First-principles data

## ScF₃(100) at its fivefold site, ligand transfer F* + BBr3 → Br* + BFBr2, which hands Br to a top Sc atom (originally bonded to 5 F), 1.62 nm² cell
r²SCAN+rVV10 results
remark: the saddle covers only a later part of the step
Bader charge of the reacting Sc atom in the activated complex: 2.26 e
Bader charge of the reacting F atom in the activated complex: -0.88 e
Bader charge of the reacting B atom in the activated complex: 1.91 e
Bader charge of the reacting Br atom in the activated complex: -0.60 e